Simulation summary

When Co_{La} in A-type lanthana (charge +1, spin 5/2, about C3v symmetry, nucleus: La with 7 O at 2.34 to 2.82 Å, 5.34 Å from the atom with the most spin) is calculated with PBEsol on HSE06 geometries (remark: hardly checked against measurements for such a metal; the isotropic part lacks core polarization), the ¹³⁹La Fermi contact hyperfine coupling is -0.20 MHz and the axial component T of the ¹³⁹La A-tensor (A∥ = a_iso + 2T) is 0.17 MHz.